{"compound": "LiBaSr2CuSc2O5Te2", "space_group": "I-4m2", "method": "r2SCAN", "theoretical band gap [eV]": 2.44}
{"compound": "LaNi2SbP", "space_group": "P4/nmm", "method": "r2SCAN", "theoretical band gap [eV]": 0.00}
{"compound": "MoO2Cl2", "space_group": "Fmm2", "method": "HSE06", "theoretical band gap [eV]": 3.27}
{"compound": "Nb5Ge2P", "space_group": "I4/mcm", "method": "r2SCAN", "theoretical band gap [eV]": 0.00}
{"compound": "Cu2GaBTe4", "space_group": "I-4", "method": "r²SCAN+rVV10", "theoretical band gap [eV]": 0.99}
{"compound": "Cd3Sb2Br6", "space_group": "R-3m", "method": "vdW-DF3-opt2", "theoretical band gap [eV]": 0.14}
{"compound": "Cu3Sb", "space_group": "P4/nmm", "method": "r2SCAN", "theoretical band gap [eV]": 0.00}
{"compound": "Sc3Zr4Ir4Cu3Sn3Sb4", "space_group": "C2", "method": "r2SCAN", "theoretical band gap [eV]": 0.54}
{"compound": "KSrBi(BO3)2", "space_group": "P2_1/m", "method": "r²SCAN+rVV10", "theoretical band gap [eV]": 3.32}
{"compound": "Ag32Cu15Ge2O4(PO4)15", "space_group": "P1", "method": "HSE06", "theoretical band gap [eV]": 0.90}
{"compound": "Cu4SiTe4", "space_group": "Pnma", "method": "HSE06", "theoretical band gap [eV]": 0.75}
{"compound": "AlNbCl8", "space_group": "C2/m", "method": "HSE06", "theoretical band gap [eV]": 3.26}
{"compound": "TlAu8In7Se16", "space_group": "P-4", "method": "HSEsol", "theoretical band gap [eV]": 2.10}
{"compound": "LiCuHf2N2Se2", "space_group": "P2/m", "method": "HSE06", "theoretical band gap [eV]": 1.50}
{"compound": "Ta2O5", "space_group": "I-4", "method": "HSE06", "theoretical band gap [eV]": 4.42, "experiment": "Ta2O5 (phase not stated): band gap 4.0 eV (approximate)"}
{"compound": "ordered Sr0.5Ca0.5S", "space_group": "P4/mmm", "method": "evGW0", "theoretical band gap [eV]": 4.67}